First-principles data

Crystal, Case, Method, Remark, Result
a-Nb2O5, "reaction Nb-O + H2 → Nb-H + H-O of one molecule with one Nb-O bond, scission of a representative 2 Å bond, with 6 O around the attacked niobium and 2 Nb subtending 163° at the leaving oxygen", transition-state theory on r²SCAN+rVV10, "not checked against measurements; a learned potential made the glass; reducing the cations instead may be far more favourable; rough, as the saddle's unstable mode wasn't resolved; the attacked bond doesn't fully break; a higher saddle may lie on the way; no tunnelling or back reaction", "log10 of the frequency factor in s⁻¹ at 25 °C, zero-point term included 12.2; log10 of the frequency factor in s⁻¹ at 400 °C, zero-point term included 12.0; log10 of the frequency factor in s⁻¹ at 900 °C, zero-point term included 11.8"
amorphous SiC:H with a hydrogen content of 42 at.% (simulation cell Si40C44H60), "reaction Si-C + HCl → Si-Cl + H-C of one molecule with one Si-C bond, attack at Si in 4-fold C coordination, breaking a typical 1.92 Å bond to C, which has 2 H and 2 Si nearest neighbors and bond angles of 103°, 109° and 120° with that bond", transition-state theory on r²SCAN+rVV10, not checked against measurements; the glass is a bond-switching model; no tunnelling or back reaction, "log10 of the frequency factor in s⁻¹ at 900 °C, zero-point term included 13.3"